| formula | symmetry | system | theory | surface energy [J/m2] |
|---|---|---|---|---|
| Al₂B₆Sc | P6/mmm | (112̄1) surface plane | DFT (r2SCAN) | 1.9 |
| GaGeTe | R-3m | (0001) surface | r2SCAN+D4 | 0.1 |
| Pd₂Te | Cmc2₁ | (110) surface plane | DFT (r2SCAN) | 0.5 |
| HfVGe | P4/nmm | (001) surface | DFT (PBEsol) | 2.4 |